Calculated properties

According to HSE06 hybrid DFT, H interstitial defect in the vicinity of the orthorhombic Hf0.5Zr0.5O2(100)/a-Al2O3 interface (0.1 Å into the amorphous Al2O3 from interface 1, bonded to 1 O at charge +1, bonded to 2 Al at charge -1) (remark: one site in one model; its depth differs with its charge; this method missed its lab check) has a Fermi energy, from the orthorhombic Hf0.5Zr0.5O2 VBM, at which charge states +1 and -1 are equally stable of 4.06 eV, a trap depth ε(+1/-1) below the o-Hf0.5Zr0.5O2 CBM of 1.51 eV, a +1/-1 CTL referenced to the VBM of amorphous Al2O3 of 3.72 eV and an EC − Et (+1/-1, a-Al2O3) of 1.72 eV.